Calculated properties

[r²SCAN+rVV10, harmonic] GeSc2Te [R-3m, #166], element: Ge: lowest optical phonon at Γ (negative if imaginary) by r2SCAN = 123 cm⁻¹, highest phonon at Γ without the LO shift by r2SCAN = 259 cm⁻¹, lowest phonon among the waves that double the cell (negative if imaginary) by r2SCAN = 78 cm⁻¹, most imaginary phonon (negative, or 0 if there is none) by r2SCAN = 0 cm⁻¹, top of the phonon spectrum by r2SCAN = 268 cm⁻¹, mean phonon frequency by r2SCAN = 165 cm⁻¹
[r²SCAN, harmonic] Ag2BeO4Si [P1, #1], element: Ag: lowest optical phonon at Γ (negative if imaginary) by r2SCAN = 52 cm⁻¹, highest phonon at Γ without the LO shift by r2SCAN = 977 cm⁻¹, lowest phonon among the waves that double the cell (negative if imaginary) by r2SCAN = 40 cm⁻¹, most imaginary phonon (negative, or 0 if there is none) by r2SCAN = 0 cm⁻¹, top of the phonon spectrum by r2SCAN = 998 cm⁻¹, mean phonon frequency by r2SCAN = 413 cm⁻¹
[r²SCAN, harmonic] F5KNi [Pna21, #33]: lowest optical phonon at Γ (negative if imaginary) by r2SCAN = 37 cm⁻¹, highest phonon at Γ without the LO shift by r2SCAN = 712 cm⁻¹, lowest phonon among the waves that double the cell (negative if imaginary) by r2SCAN = 23 cm⁻¹, most imaginary phonon (negative, or 0 if there is none) by r2SCAN = 0 cm⁻¹, top of the phonon spectrum by r2SCAN = 720 cm⁻¹, mean phonon frequency by r2SCAN = 306 cm⁻¹
[r²SCAN+rVV10, harmonic] ordered Mg0.25Zn0.75Se [I-42m, #121], element: Mg: lowest optical phonon at Γ (negative if imaginary) by r2SCAN = 71 cm⁻¹, highest phonon at Γ without the LO shift by r2SCAN = 301 cm⁻¹, lowest phonon among the waves that double the cell (negative if imaginary) by r2SCAN = 51 cm⁻¹, most imaginary phonon (negative, or 0 if there is none) by r2SCAN = 0 cm⁻¹, top of the phonon spectrum by r2SCAN = 320 cm⁻¹, mean phonon frequency by r2SCAN = 165 cm⁻¹
[r²SCAN, harmonic] CdGa2P4Si [I-42m, #121]: lowest optical phonon at Γ (negative if imaginary) by r2SCAN = 85 cm⁻¹, highest phonon at Γ without the LO shift by r2SCAN = 481 cm⁻¹, lowest phonon among the waves that double the cell (negative if imaginary) by r2SCAN = 68 cm⁻¹, most imaginary phonon (negative, or 0 if there is none) by r2SCAN = 0 cm⁻¹, top of the phonon spectrum by r2SCAN = 498 cm⁻¹, mean phonon frequency by r2SCAN = 257 cm⁻¹
[r²SCAN+rVV10, harmonic] NaCuIn2Te4 [I-42m], element: Cu: lowest optical phonon at Γ (negative if imaginary) by r2SCAN = 34 cm⁻¹, highest phonon at Γ without the LO shift by r2SCAN = 209 cm⁻¹, lowest phonon among the waves that double the cell (negative if imaginary) by r2SCAN = 26 cm⁻¹, most imaginary phonon (negative, or 0 if there is none) by r2SCAN = 0 cm⁻¹, top of the phonon spectrum by r2SCAN = 212 cm⁻¹, mean phonon frequency by r2SCAN = 116 cm⁻¹
[r²SCAN, harmonic] Ir3Ni [Pm-3m, #221], element: Ni: lowest optical phonon at Γ (negative if imaginary) by r2SCAN = 115 cm⁻¹, highest phonon at Γ without the LO shift by r2SCAN = 201 cm⁻¹, lowest phonon among the waves that double the cell (negative if imaginary) by r2SCAN = 83 cm⁻¹, most imaginary phonon (negative, or 0 if there is none) by r2SCAN = 0 cm⁻¹, top of the phonon spectrum by r2SCAN = 232 cm⁻¹, mean phonon frequency by r2SCAN = 151 cm⁻¹
[r²SCAN, harmonic] BaIr2O6Sn [C2/m, #12]: lowest optical phonon at Γ (negative if imaginary) by r2SCAN = 49 cm⁻¹, highest phonon at Γ without the LO shift by r2SCAN = 561 cm⁻¹, lowest phonon among the waves that double the cell (negative if imaginary) by r2SCAN = 26 cm⁻¹, most imaginary phonon (negative, or 0 if there is none) by r2SCAN = 0 cm⁻¹, top of the phonon spectrum by r2SCAN = 601 cm⁻¹, mean phonon frequency by r2SCAN = 351 cm⁻¹
[r²SCAN+rVV10, harmonic] HgSe2Sn [P3m1, #156], at: M: lowest optical phonon at Γ (negative if imaginary) by r2SCAN = 8 cm⁻¹, highest phonon at Γ without the LO shift by r2SCAN = 198 cm⁻¹, lowest phonon among the waves that double the cell (negative if imaginary) by r2SCAN = -12 cm⁻¹, top of the phonon spectrum by r2SCAN = 200 cm⁻¹, lowest phonon at M (negative if imaginary) by r2SCAN = -12 cm⁻¹
[r²SCAN, harmonic] C3MoTi2 [Immm, #71]: lowest optical phonon at Γ (negative if imaginary) by r2SCAN = 175 cm⁻¹, highest phonon at Γ without the LO shift by r2SCAN = 670 cm⁻¹, lowest phonon among the waves that double the cell (negative if imaginary) by r2SCAN = -87 cm⁻¹, most imaginary phonon (negative, or 0 if there is none) by r2SCAN = -94 cm⁻¹, top of the phonon spectrum by r2SCAN = 721 cm⁻¹
[r²SCAN, harmonic] AlO6SiSr2 [Fm-3m, #225]: lowest optical phonon at Γ (negative if imaginary) by r2SCAN = 182 cm⁻¹, highest phonon at Γ without the LO shift by r2SCAN = 784 cm⁻¹, lowest phonon among the waves that double the cell (negative if imaginary) by r2SCAN = 143 cm⁻¹, most imaginary phonon (negative, or 0 if there is none) by r2SCAN = 0 cm⁻¹, top of the phonon spectrum by r2SCAN = 784 cm⁻¹, mean phonon frequency by r2SCAN = 377 cm⁻¹
[r²SCAN, harmonic] Al4Na2O7 [P-1, #2]: lowest optical phonon at Γ (negative if imaginary) by r2SCAN = 75 cm⁻¹, highest phonon at Γ without the LO shift by r2SCAN = 992 cm⁻¹, lowest phonon among the waves that double the cell (negative if imaginary) by r2SCAN = -35 cm⁻¹, most imaginary phonon (negative, or 0 if there is none) by r2SCAN = -35 cm⁻¹, top of the phonon spectrum by r2SCAN = 1035 cm⁻¹
[r²SCAN, harmonic] AcCdPO [P4/nmm]: lowest optical phonon at Γ (negative if imaginary) by r2SCAN = 47 cm⁻¹, highest phonon at Γ without the LO shift by r2SCAN = 421 cm⁻¹, lowest phonon among the waves that double the cell (negative if imaginary) by r2SCAN = 28 cm⁻¹, most imaginary phonon (negative, or 0 if there is none) by r2SCAN = 0 cm⁻¹, top of the phonon spectrum by r2SCAN = 501 cm⁻¹, mean phonon frequency by r2SCAN = 193 cm⁻¹
[r²SCAN, harmonic] Ni3BeZn2 [P4/mmm]: lowest optical phonon at Γ (negative if imaginary) by r2SCAN = 121 cm⁻¹, highest phonon at Γ without the LO shift by r2SCAN = 497 cm⁻¹, lowest phonon among the waves that double the cell (negative if imaginary) by r2SCAN = 65 cm⁻¹, most imaginary phonon (negative, or 0 if there is none) by r2SCAN = 0 cm⁻¹, top of the phonon spectrum by r2SCAN = 498 cm⁻¹, mean phonon frequency by r2SCAN = 237 cm⁻¹
[r²SCAN+rVV10, harmonic] InSSb [Pnma, #62]: lowest optical phonon at Γ (negative if imaginary) by r2SCAN = 7 cm⁻¹, highest phonon at Γ without the LO shift by r2SCAN = 276 cm⁻¹, lowest phonon among the waves that double the cell (negative if imaginary) by r2SCAN = 8 cm⁻¹, most imaginary phonon (negative, or 0 if there is none) by r2SCAN = 0 cm⁻¹, top of the phonon spectrum by r2SCAN = 300 cm⁻¹, mean phonon frequency by r2SCAN = 151 cm⁻¹
[r²SCAN+rVV10, harmonic] O6Sb2Tl [P-31m, #162]: lowest optical phonon at Γ (negative if imaginary) by r2SCAN = 91 cm⁻¹, highest phonon at Γ without the LO shift by r2SCAN = 650 cm⁻¹, lowest phonon among the waves that double the cell (negative if imaginary) by r2SCAN = -210 cm⁻¹, most imaginary phonon (negative, or 0 if there is none) by r2SCAN = -210 cm⁻¹, top of the phonon spectrum by r2SCAN = 657 cm⁻¹